## cubic SnPdTh (space group F-43m, cubic), zirconium at the thorium position (ZrTh), substituted fraction x = 1/8
r²SCAN results
energy of substitution: 0.6 eV

## TiNbO4 (space group Cmmm), (100) surface, 9.9 Å film
vdW-DF results
electronic DOS in a window of about ±0.2 eV centered on the Fermi energy: 0.411 states/eV per atom